Computed values

* chlorine transfer to the surface (SiH<sub>3</sub>Cl* → SiH<sub>3</sub>* + Cl*) on Si-terminated TaSi<sub>2</sub>(10-12) with an initial Si adatom density of 11.8 nm⁻², 1.53 nm² surface supercell: RPBE//rev-vdW-DF2 (remark: it binds differently on the clean surface) transition-state destabilization relative to the clean surface, both energies referenced to the gas (positive = less stable) 0.72 eV
* In diffusion along the Σ5 (310)[001] symmetric tilt grain boundary in fcc Rh: r²SCAN (remark: this method missed its lab check; may depend on the cell's width) E<sub>m</sub>^[001] (In interstitial/interstitialcy) 1.05 eV, E<sub>m</sub>^[1-30] (In interstitial/interstitialcy) 1.27 eV
* interstitial H in amorphous In-Sb oxide (In:Sb = 5:1), mean over sites, Fermi level at the conduction band minimum, against ½H2: HSE (remark: a learned potential made the glass; not checked against measurements; some of its traps are shallow in r2SCAN, and may ionise in a larger cell) defect formation energy E^f[X^q] for q = -1 0.52 eV
* OH-terminated α-cristobalite SiO<sub>2</sub>(101) bearing 4.9 single Si–OH groups per square nanometer, surface O atom (bonded to Si, and to Sb of the adsorbate; 0.3 Å below the adsorbate-free surface's top heavy atom) beside the adsorbed product of the step O-Sb(NMe2)2* + H → O-Sb(NMe2)* + HNMe2 (earlier: Sb(NMe2)3 binds at O-H and loses NMe2 as HNMe2), 0.61 nm⁻² coverage: PBEsol ΔSCF on r2SCAN+rVV10 geometries (remark: its lab check passed, but had no case like this; the product may have lower forms; less sure, as electrons probably drifted into a level that the hole pulls down) O 1s core ionization energy (relative to the vacuum level of the surface with no adsorbate, calibrated using one experimental peak) 536.87 eV, ΔE<sub>B</sub>(O 1s) relative to the substrate line -1.07 eV
* clean (10-10)-oriented GaN surface, C atom (bonded to H and 2 C; C-C 1.38 to 1.43 Å) of intact adsorbed Pt(MeCp)Me3, 1.01 nm⁻² coverage: r2SCAN ΔSCF on r2SCAN+rVV10 geometries (remark: not checked against measurements; partly dissociated, with a bond stretched by over 18%; at best metastable, as a reacted form is lower) core-level C 1s binding-energy shift (relative to C bonded to H, 2 C and Pt in gaseous Pt(MeCp)Me3, 1.41, 1.43 and 2.33 Å from its heavy neighbours) -1.05 eV, initial-state part of the C 1s shift (relative to C bonded to H, 2 C and Pt in gaseous Pt(MeCp)Me3, 1.41, 1.43 and 2.33 Å from its heavy neighbours) 0.40 eV, final-state (screening) part of the C 1s shift (relative to C bonded to H, 2 C and Pt in gaseous Pt(MeCp)Me3, 1.41, 1.43 and 2.33 Å from its heavy neighbours) -1.45 eV
* P42/nmc tetragonal Hf<sub>0.25</sub>Zr<sub>0.75</sub>O<sub>2</sub>, Gd on 6.25% of cation sites, compensating O vacancies on 1.56% of O sites, cell and ions relaxed to zero stress, single Zr<sub>23</sub>Hf<sub>7</sub>Gd<sub>2</sub>O<sub>63</sub> SQS cell: GGA-PBEsol (remark: not checked against measurements; 4f levels left out) theoretical bandgap energy (counting any defect levels) 3.98 eV
* amorphous phase of GeSe<sub>2</sub>, reaction Se-Se + CH3OH → Se-OCH3 + H-Se of one molecule with one Se-Se bond, at one 2.35 Å bond picked as typical, with the attacked Se bonded to 1 Se and 1 Ge, and the leaving Se to 1 Se and 1 Ge at an angle of 97° to the bond, at the transition state: r2SCAN+rVV10 (remark: a learned potential made the glass) imaginary-mode wavenumber with the rest of the host held rigid 363 cm-1, internuclear distance r(Se–Se), attacked atom to leaving atom 3.27 Å, distance between the attacked Se and the O of the molecule 1.92 Å, d(O_molecule–H_transferred) 1.18 Å, distance d(Se–H) between the leaving and transferred atoms 1.76 Å
* silicon substituted for carbon near the interface of SiO<sub>2</sub> with the (1-100) face of 4H-SiC, site in the amorphous SiO<sub>2</sub> film, 0.2 Å off interface 2, bonds to 1 oxygen and 3 silicon: r²SCAN (remark: one site in one model; one charge is only metastable; the same calculation in HSE06 missed its lab check) (0/-1) charge transition level above the VBM of 4H-SiC 3.01 eV, (-1/-2) charge transition level above the VBM of 4H-SiC 3.43 eV
* (0001)-oriented AlN with three-quarters of a monolayer of fluorine atoms, referenced to the topmost aluminum layer, C atom (bonded to O, and to Al of the surface) of intact adsorbed CO, 1.00 nm⁻² coverage: r2SCAN on r2SCAN+rVV10 geometries (remark: the slab has an unscreened polarization field; a bond of the surface opens; less sure, as electrons probably drifted into a level that the hole pulls down) q<sub>Bader</sub>(C) with the core hole (hole charge included) 0.74 e, Bader electrons gained by the adsorbate upon core-hole creation (overestimates the charge transfer) 0.55
* Al(CH<sub>3</sub>)F<sub>2</sub>* → AlF<sub>2</sub>* + CH<sub>3</sub>* on Pt(111): rev-vdW-DF2 (remark: this method missed its lab check; a bond is so stretched that an adsorbate may be little more than its pieces) forward barrier E<sub>a</sub>,fwd, referenced to the adsorbed reactant 0.06 eV
* RuTi (Pm-3m), vacancy-mediated migration of Sn, replacing ruthenium, with a ruthenium-site vacancy as its partner: r²SCAN (remark: a structure wasn't relaxed in its final electronic state) QTAIM (Bader) net atomic charge of Sn at the saddle point -0.84 e, magnetic moment of Sn at the transition state 0 Bohr magnetons, transition-state relaxation volume 9.4 Å^3, d<sub>min</sub>(Sn-Ti) at the TS 2.75 Å, d<sub>min</sub>(Sn-Ru) at the TS 2.99 Å
* NV<sub>2</sub> (P-31m), vacancy-mediated migration of Cd, replacing vanadium, with a vanadium-site vacancy as its partner: r²SCAN QTAIM charge of Cd in the ground-state configuration 0.34 e, Cd magnetic moment in the lowest-energy configuration 0 Bohr magnetons, ΔV<sub>rel</sub> (ground state) 3.3 Å^3, minimum Cd-N distance in the ground state 2.25 Å, minimum Cd-V distance in the ground state 2.61 Å